Formula & Space group & System & Functional & Remark & Result \\
\hline
Si & - & complex formed by substitutional C and substitutional Zn (CSi–ZnSi), total spin moment of 2 μB in the 0 charge state and 1 μB in the -1 charge state & DD-r²SCAN & the spin is unsure & mass-weighted displacement ΔQ between the charge states (0/-1) 1.40 amu^½ Å; largest displacement of an atom between the charge states (0/-1) 0.09 Å \\
monoclinic HfO$_2$ & - & Co interstitial ($\mathrm{Co_{i}}$), total magnetic moment 2 μB for q = +1 and 1 μB for q = 0, metastable configuration at q = +1 & HISS & - & mass-weighted displacement ΔQ between the charge states (+1/0) 4.34 amu^½ Å; largest displacement of an atom between the charge states (+1/0) 0.26 Å \\
beta-Ga2O3 & C2/m & vacancy of Ga, on the Ga site with 4 O neighbours at a mean 1.84 Å, net spin 1 μB at charge -2 and 0 μB at charge -3, in a metastable form at charge -3 & HISS & one charge is never the lowest (negative U); an unsure charge correction & mass-weighted displacement ΔQ between the charge states (-2/-3) 2.54 amu^½ Å; largest displacement of an atom between the charge states (-2/-3) 0.19 Å \\
corundum (Al$_2$O$_3$) & - & S substituting for O (SO), total spin moment of 0 μB in the +4 charge state and 1 μB in the +3 charge state & HSE & it has rearranged away from the named sites; one charge is never the lowest (negative U); an unsure charge correction & mass-weighted displacement ΔQ between the charge states (+4/+3) 2.93 amu^½ Å; largest displacement of an atom between the charge states (+4/+3) 0.36 Å \\
low quartz (SiO$_2$) & - & complex formed by C substituting for O and the H interstitial ($\mathrm{C_{O}}$–$\mathrm{H_{i}}$), total spin moment of 1 μB in the 0 charge state and 0 μB in the -1 charge state & HSE & - & mass-weighted displacement ΔQ between the charge states (0/-1) 1.67 amu^½ Å; largest displacement of an atom between the charge states (0/-1) 0.14 Å \\
4H-SiC & - & Ag interstitial ($\mathrm{Ag_{i}}$), total magnetic moment 1 μB for q = 0 and 0 μB for q = -1, metastable configuration at q = -1 & HSE & one charge is never the lowest (negative U) & mass-weighted displacement ΔQ between the charge states (0/-1) 1.52 amu^½ Å; largest displacement of an atom between the charge states (0/-1) 0.11 Å \\
β-Si$_3$N$_4$ & - & Ta substituting for Si (TaSi), total spin moment of 1 μB in the -2 charge state and 0 μB in the -3 charge state & HISS & - & mass-weighted displacement ΔQ between the charge states (-2/-3) 6.37 amu^½ Å; largest displacement of an atom between the charge states (-2/-3) 0.82 Å \\
wurtzite GaN & P63mc & In on Ga's site next to a vacancy of N, net spin 0 μB at charge +1 and 1 μB at charge 0 & DD-r²SCAN & - & mass-weighted displacement ΔQ between the charge states (+1/0) 2.63 amu^½ Å; largest displacement of an atom between the charge states (+1/0) 0.15 Å \\
C & Fd-3m & Cu on C's site, net spin 2 μB at charge +1 and 3 μB at charge 0 & HSE & the spin is unsure & mass-weighted displacement ΔQ between the charge states (+1/0) 0.85 amu^½ Å; largest displacement of an atom between the charge states (+1/0) 0.09 Å \\
Ge & - & complex formed by a lattice vacancy and the F interstitial ($\mathrm{Va_{Ge}}$–$\mathrm{F_{i}}$), total spin moment of 2 μB in the -1 charge state and 1 μB in the -2 charge state & HSE & the spin is unsure & mass-weighted displacement ΔQ between the charge states (-1/-2) 3.91 amu^½ Å; largest displacement of an atom between the charge states (-1/-2) 0.42 Å \\
monoclinic ZrO$_2$ & P2$_1$/c, no. 14 & vacant Zr site (VZr), total magnetic moment 1 μB for q = -1 and 0 μB for q = -2, metastable configuration at q = -1 & HSE & one charge is never the lowest (negative U) & mass-weighted displacement ΔQ between the charge states (-1/-2) 3.74 amu^½ Å; largest displacement of an atom between the charge states (-1/-2) 0.43 Å \\
InGaZnO4 & P2/m & Os on Ga's site, with its cations ordered, net spin 2 μB at charge +3 and 1 μB at charge +2 & r²SCAN & - & mass-weighted displacement ΔQ between the charge states (+3/+2) 2.51 amu^½ Å; largest displacement of an atom between the charge states (+3/+2) 0.22 Å \\
monoclinic ordered Hf$_{0.5}$Zr$_{0.5}$O$_2$ & Pc, no. 7 & vacant O site (VO), O position, neighbour shell 2 Hf + 2 Zr averaging 2.19 Å, spin moment 1 μB at q = -1, 0 μB at q = -2 & r²SCAN & one charge would lose its carrier to a band & mass-weighted displacement ΔQ between the charge states (-1/-2) 1.89 amu^½ Å; largest displacement of an atom between the charge states (-1/-2) 0.11 Å \\